DFT results

- (110)-oriented tetragonal C1 Hf3 N4 Zr2 surface in I4/mmm, slab thickness = 4.5 Å: HSE06 work function 2.68 eV
- monoclinic Cu2 Te3 Ti1 in P21/m, free-standing 2D crystal, 2 monolayers: r2SCAN+SOC work function 4.46 eV